{"compound": "KGeF3", "system": "(100) thin film, about 14 Å thick (on the ordered crystal's own axes)", "method": "HSE06", "ionization energy [eV]": 5.8}